DFT results

| Formula | Case | Functional | Remark | Initial-state O 1s binding-energy shift (relative to its element's mean in the defect-free film) [eV] |
|---|---|---|---|---|
| amorphous InGaZnO4 (cooled at 3 K/ps) | O atom (neighbours Ga at 1.81 Å (which has 4 O), Ga at 1.85 Å (4 O), Zn at 1.95 Å (4 O)), defect-free, quenched sample 4 | r2SCAN | not checked against measurements; a learned potential made the glass | -0.39 |